Calculated properties

PBE+U gives FeTlPO4 [C2/c] an a-axis length of 6.564 Å, a b-axis length of 7.686 Å, a cell parameter along the c axis of 17.98 Å and a lattice parameter β (conventional cell) of 90.30 degrees.
PBEsol predicts that MoWSi4 [P2] (-1.6% biaxial strain parallel to (001)) has an a-axis length of 4.509 Å, a b-axis length of 6.485 Å, a cell parameter along the c axis of 8.005 Å, a mass per unit volume of 8.345 g/cm³, an average nearest-neighbor distance of 2.520 Å and a minimum first-shell coordination distance d_min of Si of 2.511 Å.